Computed values

At the SCAN level, BaCu6As2 (P4/mmm, no. 123) shows a N(E) within ~0.4 eV of E_F of 0.289 states/eV per atom. At the HSE12 level, the (001) face of Au2CuSn4 (C2/m, no. 12) (11.7 Å film) (remark: doubtful: it includes the strain energy of another functional's geometry) shows a γ_surf of 0.6 J/m^2. According to DFT-HSE06, the (010) face of Ti2WCu4Al (P21/m, no. 11) (8.4 Å film) (remark: doubtful: it includes the strain energy of another functional's geometry) has a γ_surf of 2.0 J/m^2. At the DFT-PBEsol level, a (010) thin film of W4B3 (about 8 Å thick, with Mo for the outermost W) shows a N(E) within ~0.2 eV of E_F of 0.607 states/eV per atom. At the HSE06@PBE level, the (110) face of Li2SiO3 (Cmc21, no. 36) (9.3 Å film) shows a theoretical bandgap of 5.8 eV. At the DFT-r2SCAN level, a V_Cu (q = 0) center in Nb3Cu (P4/nmm, no. 129) (32-atom cell) shows a mean radial shift ⟨Δr⟩ of the defect's first neighbours (negative if inward) of -0.008 angstrom and a largest displacement of a host atom of 0.083 angstrom. At the DFT (LDA) level, the (010) face of Zn2SeTe (Cm, no. 8) (6.2 Å film) shows an electron affinity χ of 3.8 eV. According to optPBE-vdW, a V_Se (q = 0) center (site 2 of 3) in Cd2SSe (Pm, no. 6) (24-atom cell) has a theoretical largest energy gap near the Fermi level of 1.212 eV and a theoretical energy gap between occupied and unoccupied states of 1.212 eV. According to DFT (LDA), Ti4CuGaN2 (P-6m2, no. 187) (remark: doubtful: it includes the strain energy of another functional's geometry) has a formation enthalpy of -1.3 eV/atom. According to DFT-PBEsol, a V_H (q = 0) center in BaHSI (P63mc, no. 186) (32-atom cell) has a M_tot per cell of 1 Bohr magnetons. According to MACE-MPA-0 (machine-learned potential), a Pd_Pt (q = 0) center in FePtPdCu (I-4m2, no. 119) (32-atom cell, from the pure elements) has an E_f of 0.3 eV. According to r2SCAN+rVV10, a sheet of MnNiS4 (C2/m) (2 layers) has a N(E) within ~0.2 eV of E_F of 0.143 states/eV per atom and a largest local spin magnetic moment μ_spin of 3.021 Bohr magnetons.